With SevenNet-0 (machine-learned potential), we obtain for MgIn2SiN4 (I-42m) an elastic constant C44 of 95.19 GPa, a Poisson's ratio (Hill) of 0.294, a longitudinal wave velocity of the polycrystalline aggregate of 6.555 km s⁻¹, a speed of sound (shear waves, polycrystal) of 3.540 km s⁻¹ and a Debye temperature from elastic constants of 494.7 K.

Calculations on MgHg5S2Te4 (P3m1) with PET-OMat-S (machine-learned potential) yield an elastic constant C44 of 11.43 GPa, a Poisson's ratio (Hill) of 0.340, a longitudinal wave velocity of the polycrystalline aggregate of 2.829 km s⁻¹, a speed of sound (shear waves, polycrystal) of 1.393 km s⁻¹ and a Debye temperature from elastic constants of 145.0 K.

Calculations on UPdBi2 (P4/nmm) with PET-OMat-S (machine-learned potential) yield an elastic constant C44 of 19.17 GPa, a highest Gamma-point phonon wavenumber of the calculated cell of 128.2 cm-1, a Poisson's ratio (Hill) of 0.353, a longitudinal wave velocity of the polycrystalline aggregate of 2.753 km s⁻¹, a speed of sound (shear waves, polycrystal) of 1.311 km s⁻¹ and a Debye temperature from elastic constants of 149.5 K.

Calculations on Ti5MoCu4 (P4/mmm) with MACE-MPA-0 (machine-learned potential) yield an elastic constant C44 of 57.16 GPa, a Poisson's ratio (Hill) of 0.349, a longitudinal wave velocity of the polycrystalline aggregate of 5.215 km s⁻¹, a speed of sound (shear waves, polycrystal) of 2.513 km s⁻¹ and a Debye temperature from elastic constants of 342.2 K.

With PET-OMAD-S (machine-learned potential), we obtain for Sr2MgSe3 (P-3m1) (constrained to the Sr2MgS3 lattice) an elastic constant C44 of 57.64 GPa, a Poisson's ratio (Hill) of 0.309, a longitudinal wave velocity of the polycrystalline aggregate of 5.023 km s⁻¹, a speed of sound (shear waves, polycrystal) of 2.640 km s⁻¹ and a Debye temperature from elastic constants of 308.0 K.

Calculations on KCdInCl6 (P312) with PET-MAD-S 1.6+D3(BJ) (machine-learned potential) yield an elastic constant C44 of 9.88 GPa, a Poisson's ratio (Hill) of 0.319, a longitudinal wave velocity of the polycrystalline aggregate of 3.168 km s⁻¹, a speed of sound (shear waves, polycrystal) of 1.632 km s⁻¹ and a Debye temperature from elastic constants of 178.1 K.

Calculations on Cd3S2Se (R3m) with Stillinger-Weber (force field) yield an elastic constant C44 of 35.12 GPa, a Poisson's ratio (Hill) of 0.235, a longitudinal wave velocity of the polycrystalline aggregate of 4.591 km s⁻¹, a speed of sound (shear waves, polycrystal) of 2.703 km s⁻¹ and a Debye temperature from elastic constants of 302.0 K.

With r²SCAN, we obtain for In2Ga2PSb3 (P3m1) an elastic constant C44 of 22.12 GPa, a Poisson's ratio (Hill) of 0.284, a Vickers hardness HV from an empirical formula of 3.820 GPa, a longitudinal wave velocity of the polycrystalline aggregate of 3.966 km s⁻¹, a speed of sound (shear waves, polycrystal) of 2.178 km s⁻¹ and a Debye temperature from elastic constants of 233.2 K.

Calculations on CsIF2 (R-3m) with PBEsol yield an elastic constant C44 of -0.84 GPa.

With PET-OMAD-S (machine-learned potential), we obtain for In5NP2As2 (R3m) an elastic constant C44 of 24.04 GPa, a Poisson's ratio (Hill) of 0.314, a Vickers hardness HV from an empirical formula of 4.163 GPa, a longitudinal wave velocity of the polycrystalline aggregate of 4.322 km s⁻¹, a speed of sound (shear waves, polycrystal) of 2.250 km s⁻¹ and a Debye temperature from elastic constants of 258.5 K.

With PET-OMat-S (machine-learned potential), we obtain for BeHg2Zn2Se5 (R3m) an elastic constant C44 of 18.50 GPa, a Poisson's ratio (Hill) of 0.326, a longitudinal wave velocity of the polycrystalline aggregate of 3.541 km s⁻¹, a speed of sound (shear waves, polycrystal) of 1.800 km s⁻¹ and a Debye temperature from elastic constants of 205.3 K.

With PET-OMat-S (machine-learned potential), we obtain for Cd2PbSiSb4 (I-42m) an elastic constant C44 of 21.58 GPa, a Poisson's ratio (Hill) of 0.338, a longitudinal wave velocity of the polycrystalline aggregate of 3.096 km s⁻¹, a speed of sound (shear waves, polycrystal) of 1.532 km s⁻¹ and a Debye temperature from elastic constants of 157.2 K.

With MACE-MPA-0 (machine-learned potential), we obtain for TaV2Ti2Si10 (I4/mmm) an elastic constant C44 of 130.3 GPa and a Poisson's ratio (Hill) of 0.279.

With SevenNet-0 (machine-learned potential), we obtain for Ti2RuAl2 (R3m) an elastic constant C44 of 13.38 GPa, a Poisson's ratio (Hill) of 0.430, a longitudinal wave velocity of the polycrystalline aggregate of 5.340 km s⁻¹, a speed of sound (shear waves, polycrystal) of 1.875 km s⁻¹ and a Debye temperature from elastic constants of 252.2 K.

With r²SCAN, we obtain for Zr3C (P6322) an elastic constant C44 of 52.67 GPa, a Poisson's ratio (Hill) of 0.298, a longitudinal wave velocity of the polycrystalline aggregate of 5.786 km s⁻¹, a speed of sound (shear waves, polycrystal) of 3.104 km s⁻¹ and a Debye temperature from elastic constants of 385.8 K.

With PET-OMAD-S (machine-learned potential), we obtain for TlMgSbBr6 (P312) an elastic constant C44 of 7.50 GPa, a Poisson's ratio (Hill) of 0.343, a longitudinal wave velocity of the polycrystalline aggregate of 2.322 km s⁻¹, a speed of sound (shear waves, polycrystal) of 1.134 km s⁻¹ and a Debye temperature from elastic constants of 117.2 K.

With SevenNet-l3i5 (machine-learned potential), we obtain for BaSrCa2Bi2O (I4mm) an elastic constant C44 of 13.54 GPa, a Poisson's ratio (Hill) of 0.292, a longitudinal wave velocity of the polycrystalline aggregate of 3.291 km s⁻¹, a speed of sound (shear waves, polycrystal) of 1.785 km s⁻¹ and a Debye temperature from elastic constants of 189.1 K.

Calculations on Ta2MnAu9 (P4/mmm) with PET-OMat-S (machine-learned potential) yield an elastic constant C44 of 19.04 GPa, a Poisson's ratio (Hill) of 0.445, a longitudinal wave velocity of the polycrystalline aggregate of 2.984 km s⁻¹, a speed of sound (shear waves, polycrystal) of 0.941 km s⁻¹ and a Debye temperature from elastic constants of 122.0 K.

Calculations on TiRu3 (I4/mmm) with HSE06 yield an elastic constant C44 of 153.8 GPa, a Poisson's ratio (Hill) of 0.320, a longitudinal wave velocity of the polycrystalline aggregate of 6.435 km s⁻¹, a speed of sound (shear waves, polycrystal) of 3.310 km s⁻¹ and a Debye temperature from elastic constants of 460.1 K.

Calculations on MgZn3S3Te (P3m1) with PET-MAD-S 1.6+D3(BJ) (machine-learned potential) yield an elastic constant C44 of 23.06 GPa, a Poisson's ratio (Hill) of 0.313, a longitudinal wave velocity of the polycrystalline aggregate of 4.906 km s⁻¹, a speed of sound (shear waves, polycrystal) of 2.560 km s⁻¹ and a Debye temperature from elastic constants of 303.6 K.

With SevenNet-l3i5 (machine-learned potential), we obtain for In4Ga3P6Sb (R3m) an elastic constant C44 of 32.16 GPa, a Poisson's ratio (Hill) of 0.258, a Vickers hardness HV from an empirical formula of 5.233 GPa, a longitudinal wave velocity of the polycrystalline aggregate of 4.814 km s⁻¹, a speed of sound (shear waves, polycrystal) of 2.748 km s⁻¹ and a Debye temperature from elastic constants of 310.0 K.

Calculations on Co2PdSi2 (P3m1) with PET-OMat-S (machine-learned potential) yield an elastic constant C44 of 74.89 GPa and a Poisson's ratio (Hill) of 0.425.

With SevenNet-0 (machine-learned potential), we obtain for LiOsBi2O6 (R3) an elastic constant C44 of 23.44 GPa, a Poisson's ratio (Hill) of 0.301, a longitudinal wave velocity of the polycrystalline aggregate of 3.079 km s⁻¹, a speed of sound (shear waves, polycrystal) of 1.643 km s⁻¹ and a Debye temperature from elastic constants of 231.1 K.

With EAM (force field), we obtain for PtCo4Pd (P3m1) an elastic constant C44 of 57.82 GPa, a Poisson's ratio (Hill) of 0.366, a longitudinal wave velocity of the polycrystalline aggregate of 4.883 km s⁻¹, a speed of sound (shear waves, polycrystal) of 2.247 km s⁻¹ and a Debye temperature from elastic constants of 324.8 K.